| crystal | symmetry | case | functional | result |
|---|---|---|---|---|
| CuTeSeCl | P21/c | - | r²SCAN+rVV10 | energy above hull (E_hull) 0.0 meV atom⁻¹; atomisation energy per atom 3.06 eV per atom; density 5.08 g/cm^3; formation energy per atom including spin-orbit coupling -0.398 eV per atom |
| PtTeSe | P-3m1 | random alloy | r²SCAN+rVV10 | ⟨dNN(Pt–Te)⟩ 2.67 angstrom; ⟨dNN(Pt–Se)⟩ 2.55 angstrom |